DFT results

## NiYAs [No. 187]
r²SCAN results
4d orbital population per Y atom (occupied states): 2.1
centroid of the occupied Y 4d PDOS (EF = 0): -2.68 eV
3d orbital population per Ni atom (occupied states): 8.9
centroid of the occupied Ni 3d PDOS (EF = 0): -1.79 eV
4s orbital population per As atom (occupied states): 1.5
centroid of the occupied As 4s PDOS (EF = 0): -11.67 eV

## Ga₅Pt₂Mg₅ [No. 12]
r²SCAN results
distance between nearest gallium atoms: 2.50 Å
first-neighbor distance r(Pt–Ga): 2.51 Å
first-neighbor distance r(Mg–Pt): 2.73 Å

## BiSb₃ [No. 25]
r2SCAN+rVV10 results
unscreened free-carrier plasma energy ħω_p: 2.17 eV
lowest principal unscreened plasma frequency: 1.23 eV
first (lowest) plasmon energy: 5.10 eV
LSPR quality factor −ε′/ε″ (λ = 633 nm): 0.24
percentage of solar radiation absorbed by an opaque slab: 26 %
daylight transmission at 10 nm thickness: 9 %

## LaRuSn3 [I4mm]
r²SCAN results
CIELAB lightness L*: 77
CIELAB red-green coordinate a*: -1
b* value: 6
colour coordinate C* (CIELAB): 6

## FeCuLa₂O₆ [No. 14]
r2SCAN+U results
saturation magnetisation μ_0M_s: 0.29 T

## Sn₄Pt₂Fe [No. 166]
r²SCAN results
N(EF) including spin-orbit coupling: 0.41 per eV per atom

## RuHg₂Br₈ [No. 2]
r2SCAN+rVV10 results
hole effective mass at 18° from [11̄1̄]: 11 m0
effective mass of holes at 15° to the c-axis: 15 m0
hole effective mass at 26° from [110]: 27 m0

## GaPd₅Sc₆ [No. 65]
r²SCAN results
DOS(EF): 0.63 per eV per atom

## Cu₂TmGe₂ [No. 139]
r²SCAN results
shear modulus: 60.5 GPa
Young's modulus E: 154 GPa
Poisson coefficient: 0.28
D_calc: 9.00 g/cm^3
bulk modulus B: 114 GPa
Ranganathan–Ostoja-Starzewski anisotropy index: 0.08

## CH₃Cl [No. 36]
r2SCAN+rVV10 results
avg. Bader charge (C): 0.06 e
avg. Bader charge (H): 0.09 e
avg. Bader charge (Cl): -0.32 e

## YCa [No. 166]
r²SCAN results
site-projected magnetic moment of Y: 0.35 μB

## CrTaSi [No. 189]
r²SCAN results
average volume per atom: 14 Å³/atom